First-principles data

r2SCAN+rVV10 predicts that a free-standing (001) slab of antipolar orthorhombic (Pbca) ZrO2 with 6 cation layers (indexed on a 10.1 × 5.3 × 5.1 Å cell, with 2 H2O taken up on each face per 53 Å² cell) (remark: not checked against measurements) has an avg. bond length (cation layer no. 1 from the surface, top/bottom avg.) of 2.096 Å, an avg. bond length (cation layer no. 2 from the surface, top/bottom avg.) of 2.151 Å and an avg. bond length (cation layer no. 3 from the surface, top/bottom avg.) of 2.151 Å.
r2SCAN+rVV10 predicts that a slab model of the monoclinic Hf0.5Zr0.5O2 (110) surface (P21/c, free-standing, 8 cation layers) (Hf and Zr in alternate planes, with 4 H2O taken up on each face per 38 Å² cell) (remark: not checked against measurements; some molecules are loosely bound and turn easily; sensitive to the arrangement of H) has a mean nearest-neighbor cation–anion distance in cation layer 1 from the face with higher E_vac of 2.132 Å, a mean nearest-neighbor cation–anion distance in cation layer 2 from the face with higher E_vac of 2.132 Å, a mean nearest-neighbor cation–anion distance in cation layer 3 from the face with higher E_vac of 2.135 Å, a mean nearest-neighbor cation–anion distance in cation layer 4 from the face with higher E_vac of 2.135 Å, a mean nearest-neighbor cation–anion distance in cation layer 5 from the face with higher E_vac of 2.136 Å and a mean nearest-neighbor cation–anion distance in cation layer 6 from the face with higher E_vac of 2.135 Å.
r2SCAN+rVV10 gives a slab model of the monoclinic HfO2 (110) surface (P21/c, free-standing, 8 cation layers) (with 1 HF taken up on each face per 38 Å² cell) (remark: not checked against measurements) an avg. bond length (cation layer no. 1 from the surface, top/bottom avg.) of 2.072 Å, an avg. bond length (cation layer no. 2 from the surface, top/bottom avg.) of 2.129 Å, an avg. bond length (cation layer no. 3 from the surface, top/bottom avg.) of 2.119 Å and an avg. bond length (cation layer no. 4 from the surface, top/bottom avg.) of 2.125 Å.